First-principles data

formula	space group	case	functional	calculated band gap [eV]
Ba2HfSe4	I4/mmm	-	DFT-PBEsol	0.36
Cs2GeF2Cl4	I4/mmm	at 2 GPa	HISS	4.95